First-principles data

bixbyite indium(III) oxide in #206, nearest-neighbor Zn_In–Fᵢ pair, charge -1, spin 1/2, on the In site with 6 O at a mean 2.18 Å, about C1 symmetry, nucleus: In with 6 O at 2.13 to 2.27 Å, 2.27 Å from the atom with the most spin by PBEsol on HSE06 geometries (remark: the isotropic part lacks core polarization) → isotropic hyperfine coupling constant a_iso for ¹¹⁵In -85.9 MHz, axial hyperfine parameter b for indium-115 (with A∥ = a + 2b) -2.01 MHz